First-principles data

DFT-r2SCAN predicts that Sr2CrNbO6 [C2/m, #12] (spins alternating (010) planes) (remark: doubtful: it includes the strain energy of another functional's geometry) has a ΔE vs. ferromagnetic start of -19.39 meV per Cr atom. DFT-HSE06 gives NbW4CrN6 [P-6m2, #187] (spins alternating (10-10) planes) (remark: doubtful: the cells may be in different spin or electronic states, so their differences needn't come from the stated change) a ΔE vs. ferromagnetic start of -1016 meV per Cr atom. DFT-r2SCAN gives CrPd4Au3 [I4/mmm] (spins alternating (001) planes) (remark: doubtful: it includes the strain energy of another functional's geometry) a ΔE vs. ferromagnetic start of 54.66 meV per Cr atom. DFT-PBEsol predicts that Cr2Pd3Pt3 [Fmmm] (spins alternating (010) planes) (remark: doubtful) has a ΔE vs. ferromagnetic start of 119.8 meV per Cr atom. PBEsol+SOC predicts that CrGeO3 [Pmma, #51] (spins alternating (100) planes) (remark: doubtful: it includes the strain energy of another functional's geometry) has a ΔE vs. ferromagnetic start of -44.61 meV per Cr atom. DFT (LDA) gives CrIBr2 [C2, #5] (no spin) (remark: doubtful: it includes the strain energy of another functional's geometry) a ΔE vs. ferromagnetic start of 1175 meV per Cr atom. TM gives Zr2Cr2CN3 [Imm2, #44] (spins alternating (001) planes) (remark: doubtful: it includes the strain energy of another functional's geometry) a ΔE vs. ferromagnetic start of -3.03 meV per Cr atom. DFT-r2SCAN predicts that Sr2Cr2O5 [Pmmm, #47] (no spin) (remark: doubtful: the run may have ended in a false, metastable or unconverged electronic or spin state) has a ΔE vs. ferromagnetic start of 967.4 meV per Cr atom.